Computed values

- CS14 (space group R-3m), at 3 GPa: r2SCAN0 calculated band gap 4.18 eV
- tetragonal AgAuZnSiTe4 (space group I-4): LDA calculated band gap 0.00 eV
- MgZnSSe (space group Pm), -0.8% biaxial strain in the (001) plane: HSE06 calculated band gap 3.13 eV
- cubic V2Ir (space group Fd-3m): HSE06 calculated band gap 0.00 eV; vs lab value: V2Ir (phase not stated): band gap 0 eV (a metal, no gap)
- orthorhombic Hf2NbAl (space group Cmcm), uniaxial strain ε = -2% along [001]: HSE06 calculated band gap 0.00 eV
- tetragonal Mg5Zr4 (space group I4/mmm), (110)-plane biaxial strain: +2%, cell clamped out of plane: HSE06 calculated band gap 0.00 eV
- cubic ScOs2 (space group Fd-3m), cell parameters taken from NpOs2: WC calculated band gap 0.00 eV; vs lab value: unstrained ScOs2 (C14, P63/mmc): band gap 0 eV (a metal, no gap)
- monoclinic Cs2Cu2Cd2Se3S (space group Cm), uniaxial ε_[100] = +2.25%, ε⊥ = 0: PBEsol calculated band gap 1.73 eV
- trigonal TaNbVN3 (space group P3m1): PBEsol calculated band gap 0.00 eV
- cubic Rb3CoH6 (space group Fm-3m): LAK calculated band gap 2.79 eV
- orthorhombic KBa2BiO5 (space group Immm), -0.5% isotropic strain within the (010) plane: DD-RSH-CAM calculated band gap 4.55 eV
- cubic KSrHfNbO6 (space group F-43m): B1WC calculated band gap 3.85 eV